## H₁₂Si₁₀₈ model of a-Si:H with 10% H, reaction Si-H + HCl → Si-Cl + H2 of one molecule with one Si-H bond, at one 1.5 Å bond picked as typical, with the attacked Si bonded to H at 1.50, Si at 2.33, Si at 2.35 and Si at 2.48 Å, and the leaving H to 1 Si
rev-vdW-DF2 on r²SCAN+rVV10 geometries results
remark: barely checked against measurements; a learned potential made the glass; probably about 0.2 eV too low, to judge by coupled cluster on molecules
energy barrier relative to the most stable pre-reaction complex at the bond: 0.14 eV

## amorphous In-Ga-O with In:Ga = 1:2, O atom (bonded to 2 In and 1 Ga at 1.88 to 2.19 Å), defect-free, quenched sample 7
LAK on r²SCAN geometries results
remark: such values missed their lab check; a learned potential made the glass
C_Q(¹⁷O): 4.11 MHz

## In-Ga-Zn oxide (amorphous, 2:3:1 metal atomic ratio), Ga atom (with a share of the trapped electrons; neighbours O at 1.87, 1.87 and 1.88 Å; nearest metal In at 2.66 Å; 1.64 Å from the defect) at an O vacancy (charge 0; the missing O was bonded to 2 In and 2 Ga; nearest metals Ga at 1.6 Å, In at 1.8 Å, In at 2.5 Å, Ga at 2.8 Å and Zn at 2.9 Å)
DFT-r2SCAN results
remark: not checked against measurements; a learned potential made the glass; with the core hole its sign may differ
initial-state chemical shift of the Ga 1s binding energy from its mean in the defect-free film: 0.34 eV
Ga 1s binding energy shift in the initial-state approximation, relative to the same atom without the defect: 0.53 eV

## Ru (elemental ruthenium) in P6₃/mmc, hexagonal, in biaxial tension in (11-20), equal strains in the plane, free along its normal
DFT-r2SCAN results
remark: past the first instability in r2SCAN
through-thickness strain at 8% equibiaxial strain: -3.8 %
through-thickness strain at 10% equibiaxial strain: -4.6 %
through-thickness strain at 12% equibiaxial strain: -5.5 %
through-thickness strain at 14% equibiaxial strain: -6.6 %
through-thickness strain at 15% equibiaxial strain: -7.2 %
through-thickness strain at 16% equibiaxial strain: -9.4 %